Computed values

With rev-vdW-DF2, we obtain for the (100) Rh$_{2}$Sb surface (Pnma) (5.7 Å film) a vacuum work function of 4.50 eV.

With DFT (r2SCAN), we obtain for the (101) Ta$_{2}$Ru$_{3}$Al surface (P4/mmm) (11.8 Å film) a vacuum work function of 3.71 eV.

Calculations on the (100) surface of YRu2CP (Cmcm) (5.6 Å film) with optB88-vdW yield a vacuum work function of 4.35 eV.

With vdW-DF, we obtain for the (010) IrCu surface (C2/m) (8.0 Å film) a vacuum work function of 4.56 eV.